Computed values

[HSE06 ΔSCF on r2SCAN geometries] zinc-blende boron nitride, O_N–O_N pair, charge 0, atom: B with 1 O at 1.49 Å, 2 N at 1.58 Å and 1 B at 1.72 Å, 1.5 Å from the defect (remark: such values missed their lab check, which had only other elements): ΔBE(B 1s) vs. defect-free bulk = -1.28 eV